| compound | symmetry | system | theory | remark | result |
|---|---|---|---|---|---|
| Ge4SeS3 | P-1, #2 | Ni(i), chemically ordered alloy | HSE | a lower state may be missing; this method missed its lab check on levels | ZPL (h⁺ capture at q = 0) 0.92 eV; relaxation energy for hole capture in charge state 0 0.54 eV; average phonon energy for hole capture in charge state 0 16 meV; lower bound on the electron–phonon coupling strength (Huang–Rhys S) for hole capture at defect charge 0 33.8; classical barrier height E_b for nonradiative h⁺ capture at q = 0 0.07 eV |
| MgZnO2 | Pmc21, #26 | Cu(Mg), chemically ordered alloy | r²SCAN with HSE06 band edges | this method missed its lab check on levels | zero-phonon transition energy for electron capture by the q = +1 defect 2.57 eV; relaxation energy for electron capture in charge state +1 0.68 eV; average vibrational quantum for electron capture by a centre of charge +1 62 meV; lower-bound estimate of the Huang–Rhys parameter S for electron trapping in charge state +1 11.0; classical barrier for nonradiative electron capture in the +1 charge state 1.32 eV; emission linewidth at 300 K for electron capture by the +1 charge state 0.53 eV |
| 1T-HfS2 | P-3m1 | interstitial P | r²SCAN+rVV10 with HSE06 band edges | a lower state may be missing | ZPL (h⁺ capture at q = -1) 1.25 eV; relaxation energy for hole capture in charge state -1 0.55 eV; average phonon energy for hole capture in charge state -1 25 meV; classical barrier height E_b for nonradiative h⁺ capture at q = -1 0.23 eV |
| InAl3As4 | P-43m, #215 | Ca(Al), chemically ordered alloy | HSE | not converged with the cell's size; not checked against measurements | zero-phonon transition energy for electron capture by the q = 0 defect 1.93 eV; relaxation energy for electron capture in charge state 0 0.26 eV; average vibrational quantum for electron capture by a centre of charge 0 25 meV; lower-bound estimate of the Huang–Rhys parameter S for electron trapping in charge state 0 10.6; classical barrier for nonradiative electron capture in the 0 charge state 2.61 eV; free-to-bound emission peak (radiative electron capture, initial q = 0) 1.66 eV |
| Ga7AlAs8 | F-43m | Ta on Al's site, an ordered alloy | DD-RSH-CAM | - | zero-phonon transition energy for electron capture by the q = +1 defect 1.08 eV; relaxation energy for electron capture in charge state +1 0.09 eV; free-to-bound emission peak (radiative electron capture, initial q = +1) 1.00 eV; emission linewidth at 300 K for electron capture by the +1 charge state 0.16 eV |
| GaAlSb2 | P-4m2, #115 | As(Al), chemically ordered alloy | HSE | - | ZPL (h⁺ capture at q = 0) 0.60 eV; relaxation energy for hole capture in charge state 0 0.09 eV; peak emission energy E_em for hole capture at charge 0 (if radiative) 0.52 eV; FWHM at 300 K of the luminescence from hole capture by a centre of charge 0 0.16 eV |
| Ge4Se3S | P-1, #2 | W(Ge), ordered alloy, Wyckoff 2i, site coordination 1 S + 2 Se, d_avg = 2.53 Å | HSE | - | ZPL (h⁺ capture at q = 0) 0.73 eV; relaxation energy for hole capture in charge state 0 0.29 eV; average phonon energy for hole capture in charge state 0 24 meV; lower bound on the electron–phonon coupling strength (Huang–Rhys S) for hole capture at defect charge 0 12.2; classical barrier height E_b for nonradiative h⁺ capture at q = 0 0.16 eV; peak emission energy E_em for hole capture at charge 0 (if radiative) 0.44 eV |
| alpha-quartz GeO2 | - | Fe(i) | DD-RSH-CAM | a lower state may be missing; this method missed its lab check on levels | zero-phonon transition energy for electron capture by the q = +3 defect 5.67 eV; relaxation energy for electron capture in charge state +3 1.17 eV; average vibrational quantum for electron capture by a centre of charge +3 76 meV; lower-bound estimate of the Huang–Rhys parameter S for electron trapping in charge state +3 15.3; classical barrier for nonradiative electron capture in the +3 charge state 4.35 eV; free-to-bound emission peak (radiative electron capture, initial q = +3) 4.50 eV |